Simulation summary

trigonal Hf$_6$NiTe$_2$ (No. 157), P replacing Te, on 1 of 6 sublattice sites | r²SCAN | unit-cell parameter a: 7.559 Å | unit-cell edge length c: 3.636 Å | average distance from the dopant site to its 9 nearest neighbors: 2.829 Å | change in average atomic volume: -2.002 %
monoclinic Sc$_3$PdGe$_3$(100) surface (No. 12), 9.5 Å thick film | HSE | calculated energy gap: 0.0 eV
Ba2CN2Br2 (C2/m) | HISS | calculated largest gap near E$_F$: 5.520 eV | calculated HOMO-LUMO gap: 5.520 eV
tetragonal Ti$_2$WCu (No. 123) | r²SCAN+SOC | calculated energy gap: 0.0 eV